Q: What does r²SCAN-D4/SMD//B3LYP-D4 with no outer waters and a literature proton hydration energy give for the aqueous half-reaction [Fe(NH3)4(H2O)2]³⁺ + e⁻ ⇌ [Fe(NH3)4(H2O)2]²⁺ (remark: the same calculation in ωB97M-V/SMD missed its lab check; the method's mean absolute error on like measurements is 0.26 V; a species may have a lower form)?
A: The E⁰ vs. standard hydrogen electrode is 0.71 V.

Q: What does r2SCAN give for an O atom (bonded to 2 In and 2 Zn; 3.42 Å from the defect) at interstitial H (charge +1; as a hydroxyl; nearest metals Zn at 2.3 Å, In at 2.7 Å, Zn at 2.7 Å, Zn at 2.8 Å and In at 2.8 Å) in amorphous In-Zn oxide (In:Zn = 1:3) (remark: such values missed their lab check; a learned potential made the glass)?
A: The nuclear quadrupole coupling constant C_Q of ¹⁷O is -2.38 MHz and the quadrupolar asymmetry parameter η$_Q$ is 0.74.

Q: What does ωB97M-V//ωB97X-D3(BJ) give for the gas-phase dissociation SiH3(OMe)⁺ → SiH2(OMe) + H⁺ (remark: not checked against measurements)?
A: The dissociation energy (T = 0 K) is 7.30 eV.

Q: What does r²SCAN+rVV10//rev-vdW-DF2 give for Si-terminated C54-TiSi$_2$(111) with an adlayer of C$_6$H$_6$ (1.82 nm² cell) (remark: not checked against measurements)?
A: The ΔE$_{ads}$ per adsorbate (mean, 0.6 nm^-2, negative = exothermic) is -0.49 eV, the ΔE$_{ads}$ per adsorbate (mean, 1.1 nm^-2, negative = exothermic) is -0.49 eV, the ΔE$_{ads}$ per adsorbate (mean, 1.7 nm^-2, negative = exothermic) is -0.50 eV, the ΔE$_{ads}$ per adsorbate (mean, 2.2 nm^-2, negative = exothermic) is -0.52 eV and the ΔE$_{ads}$ per adsorbate (mean, 3.3 nm^-2, negative = exothermic) is -0.29 eV.